Simulation summary

NaAlSi in P4/nmm, (001) face, sites: 1
functional: RPA, on RPBE's structures
RPA adsorption energy of OH: -0.17 eV